Calculated properties

Q: What does r²SCAN give for the (0001) surface of Hf6RuGa2 (P-62m)?
A: The γ_surf is 1.9 J m-2.

Task: estimate the r²SCAN result for the LiHgPS4(100) surface (I-4).
Answer: γ_surf 0.2 J m-2

Task: estimate the r²SCAN result for the Ta4NiGa(001) surface (P4/nbm) (no spin).
Answer: γ_surf 2.6 J m-2

Q: What does r²SCAN give for the MgTi4Co5(001) surface (P4/mmm)?
A: The γ_surf is 1.5 J m-2.

Q: What does r²SCAN give for the (110) surface of Sr3Au8 (Immm) (remark: perhaps lowered by a distortion)?
A: The γ_surf is 0.7 J m-2.

Q: What does r²SCAN give for the (100) surface of La2Ni4AlSi3 (P4mm) (no spin)?
A: The γ_surf is 1.4 J m-2.

Q: What does r²SCAN give for the PbMgO3(10-10) surface (R3c)?
A: The γ_surf is 1.4 J m-2.

Task: estimate the r2SCAN+U result for the GdBi3Fe4O12(021) surface (Pm).
Answer: γ_surf 1.0 J m-2

Q: What does r²SCAN give for the (001) surface of Ta2Cr2C3 (C2/m)?
A: The γ_surf is 2.1 J m-2.

Q: What does r²SCAN give for the antifluorite lithium oxide(111) surface?
A: The γ_surf is 0.7 J m-2.

Task: estimate the r²SCAN result for the (10-2) surface of Lu6Ge4O17 (P2/c).
Answer: γ_surf 1.2 J m-2

Task: estimate the r²SCAN result for the MnCu4Sn(100) surface (F-43m).
Answer: γ_surf 1.4 J m-2

Q: What does r2SCAN+rVV10 give for the (11-22) surface of Rb2Te2 (P-62m)?
A: The γ_surf is 0.3 J m-2.

Task: estimate the r2SCAN+rVV10 result for the NdPtAl3(110) surface (I4mm).
Answer: γ_surf 1.7 J m-2

Task: estimate the r²SCAN result for the Ni6Pt5(1-12) surface (P1).
Answer: γ_surf 1.8 J m-2

Task: estimate the r²SCAN result for the (116) surface of SrSc2F8 (I-42m).
Answer: γ_surf 0.6 J m-2